Compound; Space group; Theory; Result
rhombohedral Cd₂ZnTeO₆; R3; r2SCAN; "principal component of the electric field gradient at the zinc site 0.90 ×10²¹ V/m²; EFG asymmetry parameter η at the Zn site 0.00; absolute value of the nuclear quadrupole coupling constant of zinc 2.67 MHz; highest Zn NQR frequency 0.800 MHz; principal component of the electric field gradient at the tellurium site 0.32 ×10²¹ V/m²; EFG asymmetry parameter η at the Te site 0.00"
CaYCr2O8; F222; r²SCAN+U; "principal component of the electric field gradient at the calcium site -0.27 ×10²¹ V/m²; EFG asymmetry parameter η at the Ca site 0.36; absolute value of the nuclear quadrupole coupling constant of calcium 0.271 MHz; highest Ca NQR frequency 0.057 MHz; principal component of the electric field gradient at the yttrium site 6.80 ×10²¹ V/m²; EFG asymmetry parameter η at the Y site 0.08"